Computed values

* cubic yttria (No. 206), Ca–H complex (Ca_{Y}–Hᵢ), charge -1, spin 1/2, on the Y site with 6 O at a mean 2.28 Å, about C1 symmetry, nucleus: O with 4 Y at 2.24 to 2.34 Å and 1 H at 2.54 Å, 2.54 Å from the atom with the most spin, mean of 2 alike: PBEsol on HSE06 geometries (remark: this charge is never the stable one) ¹⁷O isotropic hyperfine coupling constant -9.03 MHz, ¹⁷O dipolar hyperfine coupling T (A∥ = a_iso + 2T) -7.40 MHz, electric quadrupole interaction constant eQV_zz/h of O-17 -0.85 MHz, site spin magnetisation (Voronoi-cell integration) 0.046 electrons
* alpha-aluminum oxide (No. 167), C–Zn complex (CO–ZnAl), charge +2, spin 1/2, about C1 symmetry, nucleus: O with 1 C at 1.42 Å and 3 Al at 1.90 to 2.16 Å, 1.42 Å from the atom with the most spin: HSE06 ¹⁷O isotropic hyperfine coupling constant -9.45 MHz, ¹⁷O dipolar hyperfine coupling T (A∥ = a_iso + 2T) -13.9 MHz, electric quadrupole interaction constant eQV_zz/h of O-17 -7.77 MHz, quadrupole asymmetry parameter 0.46, site spin magnetisation (Voronoi-cell integration) 0.073 electrons, integrated s spin density inside the atomic PAW sphere 0.001 electrons